Relaxed structures from a DFT study of the reaction NH3* → NH2* + H* on Ir(111) precovered with 2.9 PF3 per nm²

They can include metastable forms and reference structures, such as a clean host or a free molecule. Learned potentials proposed many of the starting structures, and made any amorphous part.

A slab (F9Ir96P3), relaxed in rev-vdW-DF2 with the first 64 atoms held:
108
Lattice="10.9144 0 0 -5.4572 9.4522 0 0 0 27.5" pbc="T T F"
Ir 1.364 0.788 6
Ir 4.093 0.788 6
Ir 6.822 0.788 6
Ir 9.55 0.788 6
Ir 0 3.151 6
Ir 2.729 3.151 6
Ir 5.457 3.151 6
Ir 8.186 3.151 6
Ir -1.364 5.514 6
Ir 1.364 5.514 6
Ir 4.093 5.514 6
Ir 6.822 5.514 6
Ir -2.729 7.877 6
Ir 0 7.877 6
Ir 2.729 7.877 6
Ir 5.457 7.877 6
Ir 0 0 8.228
Ir 2.729 0 8.228
Ir 5.457 0 8.228
Ir 8.186 0 8.228
Ir -1.364 2.363 8.228
Ir 1.364 2.363 8.228
Ir 4.093 2.363 8.228
Ir 6.822 2.363 8.228
Ir -2.729 4.726 8.228
Ir 0 4.726 8.228
Ir 2.729 4.726 8.228
Ir 5.457 4.726 8.228
Ir -4.093 7.089 8.228
Ir -1.364 7.089 8.228
Ir 1.364 7.089 8.228
Ir 4.093 7.089 8.228
Ir 0 1.575 10.456
Ir 2.729 1.575 10.456
Ir 5.457 1.575 10.456
Ir 8.186 1.575 10.456
Ir -1.364 3.938 10.456
Ir 1.364 3.938 10.456
Ir 4.093 3.938 10.456
Ir 6.822 3.938 10.456
Ir -2.729 6.301 10.456
Ir 0 6.301 10.456
Ir 2.729 6.301 10.456
Ir 5.457 6.301 10.456
Ir -4.093 8.665 10.456
Ir -1.364 8.665 10.456
Ir 1.364 8.665 10.456
Ir 4.093 8.665 10.456
Ir 1.364 0.788 12.684
Ir 4.093 0.788 12.684
Ir 6.822 0.788 12.684
Ir 9.55 0.788 12.684
Ir 0 3.151 12.684
Ir 2.729 3.151 12.684
Ir 5.457 3.151 12.684
Ir 8.186 3.151 12.684
Ir -1.364 5.514 12.684
Ir 1.364 5.514 12.684
Ir 4.093 5.514 12.684
Ir 6.822 5.514 12.684
Ir -2.729 7.877 12.684
Ir 0 7.877 12.684
Ir 2.729 7.877 12.684
Ir 5.457 7.877 12.684
Ir -1.355 2.362 14.896
Ir 1.375 2.362 14.893
Ir 4.094 2.372 14.91
Ir 6.818 2.365 14.887
Ir -2.727 4.733 14.898
Ir 0.01 4.739 14.912
Ir 2.737 4.721 14.908
Ir 5.45 4.72 14.912
Ir -4.086 7.098 14.915
Ir -1.354 7.083 14.909
Ir 1.358 7.075 14.911
Ir 4.1 7.08 14.893
Ir -5.44 9.443 14.908
Ir -2.733 9.443 14.915
Ir -0.005 9.447 14.898
Ir 2.734 9.443 14.895
Ir -0.002 1.588 17.071
Ir 2.733 1.576 17.066
Ir 5.487 1.553 17.068
Ir 8.192 1.57 17.078
Ir -1.365 3.913 17.065
Ir 1.365 3.912 17.07
Ir 6.854 3.924 17.072
Ir -2.725 6.27 17.071
Ir 2.757 6.312 17.068
Ir 5.463 6.299 17.066
Ir -1.339 8.68 17.069
Ir 1.384 8.675 17.069
Ir 4.08 8.66 17.067
Ir 4.107 3.931 17.308
Ir 0.009 6.297 17.298
Ir -4.087 8.661 17.296
P 4.118 3.911 19.463
P 0.03 6.31 19.454
P -4.101 8.661 19.453
F 2.314 0.185 20.226
F 5.044 2.893 20.218
F 2.782 3.608 20.234
F -0.609 5.11 20.239
F 4.535 5.211 20.24
F 1.409 6.36 20.209
F -3.744 7.339 20.223
F -0.679 7.483 20.224
F 5.484 9.006 20.214
